compound & symmetry & case & theory & specific surface energy [J/m^2] \\
\hline
TiRhSi & Pnma, orthorhombic & (100) surface, 12.4 Å thick & r2SCAN & 2.52 \\